| Crystal | Space group | Case | Theory | Remark | Formation energy [eV/atom] | observed |
|---|---|---|---|---|---|---|
| InAl$_2$As$_2$P | P3m1 | - | PBEsol | - | -0.4 | - |
| GeSb$_2$Se$_4$ | - | two-dimensional structure | PBE | doubtful: it includes the strain energy of another functional's geometry | -0.2 | - |
| CaMgCd$_2$Cl$_8$ | P2/m | 1 + 1 superlattice | PBE+D3 | - | -1.7 | - |
| HfZrNbN3 | P3m1 | - | PET-OMat-S (machine-learned potential) | - | -1.5 | - |
| HfZrNb$_2$N$_4$ | Pmm2 | 1 + 1 superlattice | PBE | - | -1.4 | - |
| Li$_2$HfTa | Pmm2 | - | PBEsol | - | 0.4 | - |
| FeCo2CSn | P4/mmm | - | PBE | - | 0.0 | - |
| MgZnO$_2$ | Pmc2$_1$ | - | SevenNet-l3i5 (machine-learned potential) | - | -2.0 | - |
| In$_2$Ga$_2$P$_2$SbAs | P3m1 | 2 + 2 superlattice | PBEsol | - | -0.2 | - |
| Ti$_2$PBr | P-6m2 | - | PET-OMat-S (machine-learned potential) | - | -0.9 | - |
| CoTe$_2$ (cobalt ditelluride) | P-3m1 | - | r2SCAN | doubtful: it includes the strain energy of another functional's geometry | -0.2 | CoTe2 (Pnnm): formation enthalpy -19.5 kcal/mol (measured at 603-723 K, corrected to 298 K with estimated heat capacity change, emf cell) |
| Y$_2$MnNiCo$_2$ | Pmma | 1 + 1 superlattice | RPBE | doubtful: it includes the strain energy of another functional's geometry | -0.1 | - |
| CuAu-I-type Ga$_2$AsSb | - | - | PET-OMat-S+D3(BJ) (machine-learned potential) | - | -0.2 | - |
| Mo2P2O | R-3m | - | LDA | - | -0.5 | - |
| Pd$_2$Fe$_2$CoPtNi$_2$ | Pmmm | 1 + 1 superlattice | PBEsol | doubtful: it includes the strain energy of another functional's geometry | -0.1 | - |
| SrBaZr2O6 | P4/mmm | - | WC | doubtful: it includes the strain energy of another functional's geometry | -3.5 | - |
| MgCdHg$_2$Te$_4$ | Pc | 2 + 2 superlattice | r2SCAN | doubtful: it includes the strain energy of another functional's geometry | -0.5 | - |
| Li$_2$InAs | P4/mmm | - | PBEsol | - | -0.4 | - |
| TaO2F | P4/mmm | - | SevenNet-l3i5 (machine-learned potential) | - | -2.9 | - |
| FeBr2 | - | sheet | PBE | doubtful: it includes the strain energy of another functional's geometry | -0.5 | - |
| Pb$_2$Sn$_2$Se$_2$TeS | P4/mmm | 3 + 3 superlattice | PW91 | doubtful: it includes the strain energy of another functional's geometry | -0.5 | - |
| FeNiB2 | Pmn21 | - | AM05 | doubtful: it includes the strain energy of another functional's geometry | -0.4 | - |
| Ga$_2$SeS | - | two-dimensional structure | PBE+D3(BJ) | - | -0.6 | - |
| HfZrTi2N2 | P21 | 2 + 2 superlattice | r2SCAN | doubtful: it includes the strain energy of another functional's geometry | -1.4 | - |
| TiPdPtNiSi4 | Pm | 1 + 1 superlattice | MACE-MPA-0 (machine-learned potential) | - | -0.5 | - |
| WTe2 | - | sheet | rev-vdW-DF2 | - | 0.0 | - |
| K$_2$PtSe$_2$ | Immm | - | r2SCAN | doubtful: it includes the strain energy of another functional's geometry | -1.1 | - |
| FeCoPt$_2$Pd$_2$Ni$_2$ | Pmmm | 2 + 2 superlattice | MACE-MPA-0 (machine-learned potential) | - | -0.1 | - |
| CoNiP$_2$ | P-3m1 | - | PBEsol | doubtful: it includes the strain energy of another functional's geometry | -0.5 | - |
| EuSrAu$_2$As$_2$ | P-3m1 | - | PET-OMat-S (machine-learned potential) | - | -0.9 | - |
| Al$_2$LaSbO$_6$ | P4/mmm | 1 + 1 superlattice | MACE-MPA-0 (machine-learned potential) | - | -2.7 | - |
| A15 Zr$_3$Hg | - | - | LDA | - | -0.3 | - |